{"compound": "tetragonal Fe-Pd-Pt compound Fe2PdPt5", "space_group": "No. 139", "method": "DFT-LDA", "remark": "not the ground state", "volumetric magnetocrystalline anisotropy Kmc (positive for easy axis, negative for easy plane) [MJ/m³]": 5.204, "local orbital moment on the most magnetic species [μ_B]": 0.082, "FePd3–FePt3 mixing energy (Pm-3m endmembers as reference) [meV/atom]": -8.395, "isotropic Poisson ratio (VRH)": 0.330, "speed of sound (longitudinal, polycrystalline) [km/s]": 4.754, "transverse acoustic velocity vT in polycrystalline form [km/s]": 2.394}